First-principles data

r2SCAN run on amorphous Si58Mg33Y9 oxynitride with 40% N (remark: a learned potential made the glass) finished: ε(0) = 9.61
r²SCAN with HSE06's shift run on amorphous As41Ge24Te27Se8 (remark: a learned potential made the glass; this method failed a lab check: Tauc gap, between like materials) finished: calculated Eg (Tauc) = 0.705 eV
a learned potential run on amorphous SiO2–Y2O3 (85.1 mol% SiO2, 14.9 mol% Y2O3) finished: dens. = 2.941 g/cm^3, atomic number density = 68.88 atoms/nm³, mean coordination number (CN) of cations = 4.582
r2SCAN run on amorphous ZrO2–Y2O3–SiO2–HfO2 (51.1 mol% ZrO2, 11.1 mol% Y2O3, 21.1 mol% SiO2, 16.7 mol% HfO2) (remark: a learned potential made the glass) finished: ε(0) = 19.1